DFT results

With r2SCAN+rVV10//rev-vdW-DF2, we obtain for Ir(MeCp)(cod) adsorbed on Ir(111) (cod: 1,5-cyclooctadiene) (remark: the same calculation in rev-vdW-DF2 missed its lab check) an adsorption energy (negative if bound) of -1.65 eV and a formation energy (against Ir(s), CH4(g) and H2(g)) of 14.94 eV.
Calculations on SiH2I2 on hydroxyl-covered wurtzite ZnO (10-10) with μ1-OH, bridging OH and H2O densities of 3.0, 3.0 and 3.0 nm⁻², respectively (molecularly adsorbed at 0.75 per nm²) with HSE06-D3//r2SCAN+rVV10 (remark: not checked against measurements; at best metastable, as a reacted form is lower in r2SCAN+rVV10) yield an adsorption energy (negative if bound) of -1.49 eV.
Calculations on IrH(PF3)4 adspecies on the Si-terminated (011) surface of IrSi (cell axes b < a < c) with rev-vdW-DF2 (remark: this method missed its lab check) yield an adsorption energy (negative if bound) of -0.95 eV and a formation energy (against Ir(s), HF(g), PH3(g) and H2(g)) of -8.55 eV.
Calculations on acetic acid adsorbed on hydroxylated β-Ga2O3(010), with 5.8 terminal OH and 5.8 bridging OH per nm² (molecularly adsorbed at 0.73 per nm²) with r2SCAN+rVV10 (remark: not checked against measurements) yield an adsorption energy (negative if bound) of -1.47 eV.
With rev-vdW-DF2//r2SCAN+rVV10, we obtain for F adatom on clean InP(110) (θ = 0.68 nm⁻²) (remark: the same calculation in r2SCAN+rVV10 missed its lab check) an adsorption energy (negative if bound) of -3.50 eV and an adsorption energy (against half a free F2 molecule) of -2.32 eV.
With rev-vdW-DF2//r2SCAN+rVV10, we obtain for SiMe3(NHSiMe3) adsorbed on hydroxylated rutile SnO2(110), with 4.7 terminal OH and 4.7 bridging OH per nm² (molecularly adsorbed at 0.78 per nm²) (remark: not checked against measurements; depends on the slab's thickness) an adsorption energy (negative if bound) of -0.71 eV.
With HSE06-D3//r2SCAN+rVV10, we obtain for Ta(NMe2)5 adsorbed on α-cristobalite SiO2(101) with 4.9 Si-CH3 per nm² (molecularly adsorbed at 0.61 per nm²) (remark: not checked against measurements) an adsorption energy (negative if bound) of -0.70 eV.
With HSE06-D3//r2SCAN+rVV10, we obtain for imidazole adsorbed on bare Cu2O(111) (molecularly adsorbed at 0.81 per nm²) an adsorption energy (negative if bound) of -2.03 eV.
With rev-vdW-DF2//r2SCAN+rVV10, we obtain for ClF3 on unpassivated amorphous InGaZnO4 (molecularly adsorbed at 0.86 per nm²) (remark: not checked against measurements; partly dissociated, with a bond stretched by over 18%; one small patch, and a learned potential made the glass; at best metastable, as a reacted form is lower in r2SCAN+rVV10) an adsorption energy (negative if bound) of -1.12 eV.
Calculations on MoCl3 adsorbed on the (110) facet of Mo3Si with Si as the terminating layer with r2SCAN+rVV10//rev-vdW-DF2 (remark: the same calculation in rev-vdW-DF2 missed its lab check) yield an adsorption energy (negative if bound) of -3.88 eV and a formation energy (against Mo(s), HCl(g) and H2(g)) of -3.19 eV.
Calculations on MoF6 adsorbed on fluorinated monoclinic HfO2(001), with 7.6 bridging F per nm² (coverage 0.95 per nm², intact) with rev-vdW-DF2//r2SCAN+rVV10 (remark: not checked against measurements; partly dissociated, with a bond stretched by over 18%; one of several forms of this termination; the surface is metastable, as it has a lower form; at best metastable, as a reacted form is lower in r2SCAN+rVV10) yield an adsorption energy (negative if bound) of -1.01 eV.
Calculations on Zr(NEtMe)4 adsorbed on Si(100)-(2×1), with one OH and one H on each dimer, and every OH on the same side of the row (molecularly adsorbed at 0.42 per nm²) with HSE06-D3//r2SCAN+rVV10 (remark: not checked against measurements; at best metastable, as a reacted form is lower in r2SCAN+rVV10) yield an adsorption energy (negative if bound) of -1.14 eV.
With r2SCAN+rVV10, we obtain for XeF2 adsorbed on 4H-SiC(0001), with one H on each top Si atom (coverage 1.02 per nm², intact) (remark: not checked against measurements; at best metastable, as a reacted form is lower in r2SCAN+rVV10) an adsorption energy (negative if bound) of -0.20 eV.
With r2SCAN+rVV10, we obtain for W(CO)6 adsorbed on bare NiAl(110) (coverage 1.08 per nm², intact) (remark: this method missed its lab check; at best metastable, as a reacted form is lower in r2SCAN+rVV10) an adsorption energy (negative if bound) of -0.96 eV.
Calculations on AlMe3 adsorbed on amorphous Si3N4 with 4.3 F and 4.3 NH per nm² (coverage 0.86 per nm², intact) with r2SCAN+rVV10 in VASP (remark: not checked against measurements; one small patch, and a learned potential made the glass; counts from the monomer, though the vapour can be largely dimers; the surface is metastable, as it has a lower form) yield an adsorption energy (negative if bound) of -1.09 eV.
Calculations on HCHO(ads) on bare cubic-phase TaN(100), distorted (molecularly adsorbed at 0.65 per nm²) with r2SCAN+rVV10 (remark: this method missed its lab check; the thin slab distorts; the surface is metastable, as it has a lower form) yield an adsorption energy (negative if bound) of -2.75 eV.
Calculations on NHNH/Rh(211) with rev-vdW-DF2 (remark: this method missed its lab check) yield an adsorption energy (negative if bound) of -2.66 eV and a formation energy (against NH3(g) and H2(g)) of 0.59 eV.
Calculations on CH3 on the bare CoSi2(111) surface, terminated by a complete Si-Co-Si trilayer (molecularly adsorbed at 0.91 per nm²) with rev-vdW-DF2 (remark: not checked against measurements) yield an adsorption energy (negative if bound) of -2.44 eV.
Calculations on SiF2I2 adsorbed on Si-terminated NbSi2(10-12) with optB88-vdW//rev-vdW-DF2 (remark: the same calculation in rev-vdW-DF2 missed its lab check) yield an adsorption energy (negative if bound) of -0.60 eV and a formation energy (against HF(g), SiH4(g), HI(g) and H2(g)) of -4.50 eV.
Calculations on Mo(C6H6)2 adsorbed on Mo(110) precovered with 11.4 O per nm² (1.75 nm² cell) with r2SCAN+rVV10//rev-vdW-DF2 (remark: the same calculation in rev-vdW-DF2 missed its lab check on clean surfaces; includes a transfer of charge that depends on the cell, and is probably overstated; the layer has a lower arrangement that the search missed) yield an adsorption energy (negative if bound) of -2.13 eV.
With rev-vdW-DF2, we obtain for N2 adsorbed on the (110) facet of Al3Ti with Al as the terminating layer (remark: this method missed its lab check) an adsorption energy (negative if bound) of -0.74 eV and a formation energy (against NH3(g) and H2(g)) of 0.95 eV.
With r2SCAN+rVV10, we obtain for atomic O adsorbed on fluorinated rutile GeO2(110), with 5.6 terminal F and 5.6 bridging F per nm² (coverage 0.93 per nm²) (remark: not checked against measurements; depends on the slab's thickness) an adsorption energy (negative if bound) of -0.49 eV and an adsorption energy (against half a free O2 molecule) of 2.35 eV.
With optB88-vdW//rev-vdW-DF2, we obtain for Al(pentane-2,4-dionato)Cl2 adsorbate on Al3Sc(111) with mixed Al/Sc termination (acac: acetylacetonate) (remark: the same calculation in rev-vdW-DF2 missed its lab check) an adsorption energy (negative if bound) of -2.04 eV and a formation energy (against Al(s), CH4(g), H2O(g), HCl(g) and H2(g)) of -1.37 eV.
With r2SCAN+rVV10//rev-vdW-DF2, we obtain for Al(CH3)Cl2/Cu(111) (remark: the same calculation in rev-vdW-DF2 missed its lab check) an adsorption energy (negative if bound) of -1.59 eV and a formation energy (against Al(s), CH4(g), HCl(g) and H2(g)) of -3.14 eV.